Computed values

r²SCAN predicts that PtAlCrO6 in P42nm has an elastic modulus c11 of 317 GPa, an elastic modulus c12 of 236 GPa, an elastic modulus c13 of 161 GPa, an elastic modulus c33 of 500 GPa, an elastic modulus c44 of 134 GPa and an elastic modulus c66 of 231 GPa.
r²SCAN predicts that orthorhombic ScNiGa₂ in Cmcm, #63 has a PDOS(E_F) of scandium 3d orbitals per eV per atom of Sc of 0.61, a PDOS(E_F) of nickel 3d orbitals per eV per atom of Ni of 0.30, a PDOS(E_F) of gallium 4s orbitals per eV per atom of Ga of 0.020 and a PDOS(E_F) of gallium 4p orbitals per eV per atom of Ga of 0.21.